1. Cd3Hg3SSe5 (space group Cm): MACE-MPA-0 (machine-learned potential) shear modulus (VRH average) 12.69 GPa, isotropic Young's modulus in the Voigt–Reuss–Hill (VRH) scheme 34.46 GPa, isotropic Poisson ratio (VRH) 0.358, polycrystalline longitudinal sound velocity 3.017 km s⁻¹, aggregate shear-wave velocity V$_{S}$ 1.419 km s⁻¹, Debye temperature derived from elastic moduli 153.0 K